| Compound | Symmetry | Case | Functional | Result |
|---|---|---|---|---|
| WTaS3Te | P3m1 | under uniaxial strain of +3% in the [1-100] direction, other dimensions fixed | rVV10 | N(E) within ~0.2 eV of E_F 0.483 states/eV per atom; elastic strain energy 10.15 meV atom⁻¹; uniaxial stress (tension positive) 4.942 GPa |
| GaRh2Hf | I4/mmm | - | HISS | N(E) within ~0.2 eV of E_F 0.183 states/eV per atom; ⟨v_F⟩ 9.624 10⁵ m/s |
| IrPt | P4/nmm | - | AM05 | N(E) within ~0.2 eV of E_F 1.123 states/eV per atom; ⟨v_F⟩ 4.520 10⁵ m/s |
| Zn2SnPbTe4 | C2/m | - | r2SCAN+SOC | N(E) within ~0.2 eV of E_F 0.228 states/eV per atom |